First-principles data

DFT-PBEsol run on BaCu2GeSe4 [I222] finished: formation energy per atom = -0.67 eV per atom
DFT-HSE06 run on ordered Al0.75In0.25P0.5As0.25Sb0.25 [P1] finished: formation energy per atom = -0.49 eV per atom
r²SCAN+D3(BJ)-ATM run on Sc6RuP2 [P-62m] finished: formation energy per atom = -0.95 eV per atom
MS0 run on Nb2AuB2 [Cmmm] (remark: doubtful: it includes the strain energy of another functional's geometry) finished: formation energy per atom = -0.57 eV per atom